the dissociation of adsorbed Si3H8 into adsorbed SiH3SiH2SiH2 and H on the Si-terminated C54-TiSi2(111) surface precovered with 3.7 N(CH3)2/nm² (lateral cell area: 1.36 nm²) was studied in rev-vdW-DF2 (remark: not checked against measurements; an adsorbed state may be short-lived; it may split as it lands; the layer rearranges into a higher form than its reference, and a lower one may exist), where its reaction energy at infinite separation of the adsorbed species equals -0.12 eV.

Within PBEsol on rescaled r2SCAN geometries, an extra He atom in amorphous Ta2N (in one cell, at the highest saddle of the easiest endless path, with nearby atoms Ta 1.90, Ta 2.00, Ta 2.30 Å away, without zero-point energy) (remark: not checked against measurements; for H in metallic glasses such barriers are mostly above the measured ones; a learned potential made the glass) is found to have an E_a,perm per atom (He gas reference) of 3.81 eV and an E_a for diffusion of 2.42 eV.

Within hybrid DFT (HSE06), a Si dangling-bond site backed by three C and substituted with N, near the SiO2/4H-SiC(11-20) interface (distance 0.8 Å from interface 2 into 4H-SiC) (remark: one site in one model; not checked against measurements) is found to have a passivation reaction energy (negative if exothermic) exchanging atoms with N2 molecules and Si (Fermi level at mid-gap of 4H-SiC) of 2.36 eV.

Within rev-vdW-DF2, O loss from adsorbed O3 to give O2* and O* on Rh(211) after preadsorption of 1.7 C5H5 per nm² (lateral cell area: 1.78 nm²) (remark: not checked against measurements; an adsorbed state may be short-lived; it may split as it lands; the search may have missed a lower arrangement of the layer) is found to have a reaction energy at infinite separation of the adsorbed species of -2.86 eV.

Within DD-PBE0 on HSE06 geometries, F on O's site next to Ti on Hf's site in monoclinic HfO2 in P21/c (charge -1, spin 1, on the O site with 3 Hf at a mean 2.08 Å, about C1 symmetry, nucleus: Hf with 7 O at 2.06 to 2.25 Å, 4.0 Å from the atom with the most spin) (remark: hardly checked against measurements for such a metal; the isotropic part lacks core polarization) is found to have a ¹⁷⁷Hf isotropic hyperfine parameter a_iso of 2.65 MHz and a dipolar ¹⁷⁷Hf hyperfine coupling constant T (A∥ = a_iso + 2T) of 0.21 MHz.

One impact of a neutral 50 eV Ar atom on α-quartz SiO2(0001) with 9.7 geminal silanols per nm² after 9.7 OH per nm² were exchanged for Cl (vertical incidence, aimed 0.1 Å from the highest Si, line passing 1.31 Å from an Cl at z = +1.5 Å and 0.10 Å from an Si at z = 0 (z up from the top), slab 0 K, depth below the host's top atom, negative above) was studied in r2SCAN molecular dynamics (remark: one trajectory, not a mean), where its instantaneous projectile kinetic energy (t = 0.8 fs) equals 50.00 eV, its instantaneous projectile kinetic energy (t = 5 fs) equals 49.89 eV, its instantaneous projectile kinetic energy (t = 9.2 fs) equals 49.02 eV, its instantaneous projectile kinetic energy (t = 13.4 fs) equals 44.85 eV, its instantaneous projectile kinetic energy (t = 17.8 fs) equals 35.50 eV and its instantaneous projectile kinetic energy (t = 23.7 fs) equals 26.29 eV.

Within optB86b-vdW on r2SCAN geometries, Cr diffusion by exchange with a vacancy in hexagonal ZrB2 in P6/mmm (substituting for Zr, as a complex with a vacant Zr site) (remark: not checked against measurements; activation energies built on it missed their lab check) is found to have a migration barrier within the (001) plane of 5.23 eV, an E_m (3D), upper bound of 8.08 eV and an E_saddle,max (solute hops) − E_min (solute–vacancy pair) of 3.65 eV.

Within LAK on r2SCAN geometries, a Zn atom (bonded to 4 O; 2.90 Å from the defect) at interstitial H (charge -1; as H on metal; nearest metals Zn at 1.7 Å, Ga at 1.8 Å, Zn at 2.6 Å, Ga at 2.7 Å and Zn at 2.7 Å) in a-Ga-Zn-O (cation ratio Ga:Zn = 1:1) (remark: such values missed their lab check; a learned potential made the glass; usually not the lowest form at this charge) is found to have a ⁶⁷Zn NQCC (C_Q) of 26.7 MHz.

the aqueous cleavage of the Sn-O bond of Sn(CH3)(OH)2-OSn(OH)2CH3 (a cluster model of a tin-oxo resist) by H2O2 (keeping its O-O bond) (extra explicit waters: 3, etchant: 1 M, path: new group binds to the metal first) was studied in r2SCAN-D4/SMD//B3LYP-D4 (remark: this method missed its lab check; includes the metal's uptake of water; the metal may hold too few waters; forms with a further bridge, which can be much lower, were left out), where its Gibbs free energy of association of the separated reactants into the reactant complex at 25 °C equals -26.6 kJ mol⁻¹, its ΔG of TS1 for Sn-O bond formation at 25 °C with respect to the separate reactants equals -14.0 kJ mol⁻¹, its relative free energy ΔG of IM1 at 25 °C (bond still intact, new ligand other than water at the metal centre, separated reactants taken as zero) equals -27.2 kJ mol⁻¹, its ΔG of TS2 vs. separated reactants (H transfer, 25 °C) equals -24.7 kJ mol⁻¹, its Gibbs free energy of the second intermediate (bond intact, new non-water ligand on the metal) relative to the separated reactants at 25 °C equals -28.9 kJ mol⁻¹ and its G(TS3, Sn-O breaking) − ΣG(isolated reactants) at 25 °C equals -11.4 kJ mol⁻¹.

An O atom (bonded to 2 Ga and 1 Zn; 3.93 Å from the defect) at interstitial H (charge -1; as H on metal; nearest metals Zn at 1.7 Å, Zn at 1.9 Å, Zn at 2.5 Å, Zn at 2.8 Å and Zn at 3.1 Å) in In-Ga-Zn oxide (amorphous, 2:1:3 metal atomic ratio) was studied in DFT (r2SCAN) (remark: not checked against measurements; a learned potential made the glass; usually not the lowest form at this charge; includes a lasting rearrangement of the glass; without the cell's charged background, about 0.2 eV higher per unit of positive charge; with the core hole its sign may differ), where its O 1s binding energy shift in the initial-state approximation, relative to the O mean in the pristine film equals 0.34 eV and its initial-state O 1s core-level binding energy shift relative to the same atom in the defect-free structure equals 0.01 eV.

Within r2SCAN on r2SCAN+rVV10 geometries, a Hf atom (in a molecule with no bond to the surface; bonded to 4 N) of intact adsorbed Hf(NEtMe)4 on β-Si3N4(0001) slab terminated by 6.0 NH2 and 6.0 NH per square nanometer of surface (surface coverage 0.67 nm⁻²) is found to have a Bader effective charge of hafnium in the ground state of 2.32 e, a net Bader charge of the core-ionized hafnium atom, core-hole charge included of 2.30 e and an adsorbate Bader electron gain in the core-hole state (overstates charge transfer) of 0.07.

Si on the Al site neighboring Zn on the Al site (Si_Al–Zn_Al) in sapphire (Al2O3) (lowest-energy configuration for each charge state) was studied in hybrid DFT (HSE06) (remark: the supercell may bias an open shell's anisotropy; its two charges lie on unlike sites or axes; not checked against measurements), where its ε(+1/0) − E_VBM at ΔV/V = -1.5% (hydrostatic) equals 0.571 eV, its ε(+1/0) − E_VBM at ΔV/V = +1.5% (hydrostatic) equals 0.559 eV, its CTL (+1/0) referenced to the valence band edge, -2% in-plane biaxial strain on (001) equals 0.540 eV, its CTL (+1/0) referenced to the valence band edge, +2% in-plane biaxial strain on (001) equals 0.399 eV, its (+1/0) charge transition level above the VBM at -1% strain under uniaxial stress along [100], most favorable defect orientation equals 0.582 eV and its (+1/0) charge transition level above the VBM at +1% strain under uniaxial stress along [100], most favorable defect orientation equals 0.559 eV.

Within harmonic transition-state theory on RPBE//rev-vdW-DF2, the reaction Pt(MeCp)(CH3)2* → Pt(CH3)2* + (MeCp)* on Si-terminated PtSi(011) (axes b < a < c) is found to have a 200 °C forward rate constant, log10(k/s⁻¹) of 9.8, a 300 °C forward rate constant, log10(k/s⁻¹) of 10.4 and a 400 °C forward rate constant, log10(k/s⁻¹) of 10.8.

Within DFT (r2SCAN), an Al dangling bond (backed by three N) with added NH2 near the interface of Si3N4 on the polar faces of Al0.25Ga0.75N (Al0.25Ga0.75N side of interface 1 with Si3N4 (Al0.25Ga0.75N(0001), metal polarity), distance 0.7 Å) (remark: one site in one model; shallow levels aren't counted; a lower structure may be missing; its depth differs with its charge) is found to have a charge state stable throughout the band gap of Al0.25Ga0.75N of 0.00 e.

aqueous [Ce(SO3)(H2O)7]⁺ (square antiprismatic, doublet, ligand bound by 1 O; ligand, in any protonation state: sulfite) was studied in ωB97M-V/SMD//B3LYP-D4 with 12 explicit outer waters, where its Σq_IAO(outer H2O) equals 0.14 e.

Within DFT (r2SCAN), an O atom (bonded to 1 Ga and 3 Zn; 1.53 Å from the defect) at interstitial H (charge +1; as a hydroxyl; nearest metals Ga at 2.2 Å, Zn at 2.3 Å, Zn at 2.3 Å, Zn at 2.7 Å and Zn at 2.8 Å) in amorphous In-Ga-Zn oxide (In:Ga:Zn = 1:3:6) (remark: such values missed their lab check; a learned potential made the glass; includes a lasting rearrangement of the glass) is found to have an oxygen-17 quadrupolar coupling C_Q of 3.31 MHz and an asymmetry parameter of the nuclear quadrupole interaction of 0.57.

Within hybrid DFT (HSE06), Au on the Zr site (Au_Zr) in monoclinic ZrO2 in P21/c (charge +2, spin 1/2, about C1 symmetry, nucleus: Zr with 7 O at 2.03 to 2.28 Å, 2.17 Å from the atom with the most spin) (remark: the isotropic part is numerically unsure by about 3 MHz; the isotropic part lacks core polarization) is found to have a ⁹¹Zr hyperfine interaction tensor eigenvalue closest to zero of 11.1 MHz, a ⁹¹Zr principal hyperfine coupling constant of intermediate magnitude of 12.1 MHz and a largest-magnitude principal value of the ⁹¹Zr hyperfine tensor of 12.9 MHz.

Within r2SCAN-D4//ωB97X-D3(BJ), the product complex of the gas-phase ligand exchange Ta((CH3)3CN)(N(CH3)2)3 + BCl3 → Ta((CH3)3CN)(N(CH3)2)2Cl + BCl2N(CH3)2 (singlet) (remark: not checked against measurements) is found to have an enthalpy relative to the separated reactants at 298 K of -254.6 kJ mol⁻¹.

an adsorbed Mn monomer on compressively strained Au(111) (1.5%, biaxial) was studied in transition-state theory on PBEsol with r2SCAN+rVV10's prefactor (remark: not checked against measurements; the prefactor is assumed, and may be tenfold off), where its surface exchange rate per path for the adatom at 25 °C equals 0.23 s⁻¹, its surface exchange rate per path for the adatom at 100 °C equals 95 s⁻¹, its surface exchange rate per path for the adatom at 250 °C equals 90000 s⁻¹ and its surface exchange rate per path for the adatom at 400 °C equals 4e+06 s⁻¹.

Within DD-PBE0 on HSE06 geometries, Ni on Sn's site in rutile SnO2 in P42/mnm (charge -1, spin 3/2, about D2h symmetry, nucleus: Sn with 6 O at 2.03 to 2.09 Å, 3.68 Å from the atom with the most spin, mean of 4 alike) (remark: the ground state is unsure; the isotropic part lacks core polarization) is found to have a ¹¹⁹Sn isotropic hyperfine parameter of -2.15 MHz and an anisotropic ¹¹⁹Sn hyperfine coupling constant b (A∥ = a + 2b) of -1.71 MHz.

A Zn atom (bonded to 4 O; 2.65 Å from the defect) at interstitial H (charge -1; as a hydroxyl; nearest metals In at 2.4 Å, In at 2.6 Å, Zn at 2.6 Å, Zn at 2.8 Å and Ga at 2.9 Å) in melt-quenched amorphous InGaZnO4 (quench rate 270 K/ps) was studied in LAK on r2SCAN geometries (remark: such values missed their lab check; a learned potential made the glass; it may ionize in a larger cell; metals trap two of the electrons, and in HSE06 such forms are almost never as stable as charge +1; includes a lasting rearrangement of the glass; the sign means little, as η is near 1), where its ⁶⁷Zn NQCC (C_Q) equals -25.4 MHz.

An O atom (of a hydroxyl; neighbours Ga at 1.85 Å (which has 4 O), Zn at 2.11 Å (5 O); H at 0.980 Å; 0.98 Å from the defect) at interstitial H (charge -1; as a hydroxyl; nearest metals Ga at 2.3 Å, Zn at 2.5 Å, Zn at 2.8 Å, Ga at 2.9 Å and In at 2.9 Å) in In-Ga-Zn oxide (amorphous, 2:3:1 metal atomic ratio) was studied in HSE06 on r2SCAN geometries (remark: such values missed their lab check; a learned potential made the glass; it may ionize in a larger cell; metals trap two of the electrons, and in HSE06 such forms are almost never as stable as charge +1; the sign means little, as η is near 1), where its oxygen-17 quadrupolar coupling C_Q equals -6.07 MHz and its asymmetry parameter of the nuclear quadrupole interaction equals 0.97.

the aqueous cleavage of the Si-B bond of SiF3-BH3⁻ (a cluster model of boron-doped silicon) by F⁻ (explicit solvation by 3 further H2O, 1 mol dm⁻³ etchant, by an associative mechanism) was studied in r2SCAN-D4/SMD//B3LYP-D4 (remark: this method missed its lab check; the change with temperature is unreliable; continuum solvation is poor at so high a charge), where its log₁₀(k_TST/s⁻¹) per bond (80 °C, [etchant] = 1 M) equals -6.3.

Within r2SCAN+rVV10//rev-vdW-DF2, the reaction Ru(Me-amd)(CO)* → Ru(CO)* + Me-amd* on Al/Ru-terminated RuAl(110) (Me-amd: N,N'-dimethylacetamidinate) (remark: this method puts whole depositions too far uphill; the slab's lower magnetic state isn't used) is found to have a reaction energy at infinite separation of the adsorbed species of 0.59 eV.